Experimentally, CsI (Pm-3m) has an electronic permittivity of 3.03 (CsCl type).
Task: estimate the BLYP result for CsCl-type CsI [Pm3̄m, #221].
Answer: optical permittivity ε_opt 2.95

As measured, InP (F-43m) has an electronic permittivity of 9.61 (300 K).
Task: estimate the B3LYP result for InP.
Answer: optical permittivity ε_opt 9.83